Compound & Symmetry & Method & Result \\
\hline
orthorhombic ZnNi$_5$Fe$_4$ & No. 47 & r2SCAN meta-GGA & distance between nearest iron atoms 2.46 Å; d$_{NN}$(Fe–Ni) 2.49 Å; d$_{NN}$(Ni–Zn) 2.52 Å \\
monoclinic MgPbSi$_2$O$_6$ & No. 15 & r2SCAN meta-GGA & d$_{NN}$(Si–O) 1.60 Å; d$_{NN}$(Mg–O) 2.08 Å; d$_{NN}$(Pb–O) 2.42 Å \\
tetragonal Zn$_4$Au$_3$Co & No. 123 & r2SCAN meta-GGA & d$_{NN}$(Co–Zn) 2.53 Å; d$_{NN}$(Au–Zn) 2.72 Å \\
triclinic NpBiBaO$_2$ & No. 1 & r²SCAN+rVV10 & d$_{NN}$(Np–O) 2.15 Å; d$_{NN}$(Ba–O) 2.64 Å; distance between nearest bismuth atoms 3.02 Å \\
monoclinic VNi$_2$Se$_3$ & No. 11 & r²SCAN+rVV10 & d$_{NN}$(Ni–Se) 2.31 Å; d$_{NN}$(V–Se) 2.40 Å \\
orthorhombic Au$_2$Cu$_3$Ge & No. 65 & r2SCAN meta-GGA & d$_{NN}$(Cu–Ge) 2.62 Å; d$_{NN}$(Cu–Au) 2.67 Å \\
LaScPt2 & Amm2 & r2SCAN meta-GGA & d$_{NN}$(La–Pt) 2.81 Å; distance between nearest platinum atoms 2.90 Å; d$_{NN}$(Sc–Pt) 2.95 Å \\
trigonal InFeF$_6$ & No. 163 & r²SCAN+U & d$_{NN}$(Fe–F) 1.94 Å; d$_{NN}$(In–F) 2.08 Å \\
orthorhombic GaAu$_7$Ge$_2$ & No. 65 & r2SCAN meta-GGA & d$_{NN}$(Au–Ge) 2.48 Å; d$_{NN}$(Au–Ga) 2.69 Å \\
CaTiN2 & P4/nmm & r2SCAN meta-GGA & d$_{NN}$(Ti–N) 1.84 Å; d$_{NN}$(Ca–N) 2.36 Å \\
monoclinic NpAu$_2$K$_2$Se$_4$ & No. 12 & r²SCAN+rVV10 & d$_{NN}$(Au–Se) 2.58 Å; d$_{NN}$(Np–Se) 2.84 Å; d$_{NN}$(K–Se) 3.28 Å \\
RuIBr2 & Amm2 & r²SCAN+rVV10 & d$_{NN}$(Ru–Br) 2.48 Å; d$_{NN}$(Ru–I) 2.62 Å \\
triclinic C$_{10}$H$_{20}$CuN$_2$O$_4$ & No. 1 & r²SCAN+rVV10 & d$_{NN}$(N–H) 1.02 Å; d$_{NN}$(H–C) 1.09 Å; d$_{NN}$(C–O) 1.24 Å; d$_{NN}$(Cu–O) 1.93 Å \\
hexagonal PdV$_2$C & No. 194 & r2SCAN meta-GGA & d$_{NN}$(V–C) 2.00 Å; d$_{NN}$(V–Pd) 2.72 Å \\
UP2O7 & Pna21 & r²SCAN+U & d$_{NN}$(P–O) 1.49 Å; d$_{NN}$(U–O) 2.24 Å \\
rhombohedral Ga$_{12}$InZn$_6$ & No. 166 & r2SCAN meta-GGA & d$_{NN}$(Zn–Ga) 2.68 Å; d$_{NN}$(In–Ga) 2.85 Å \\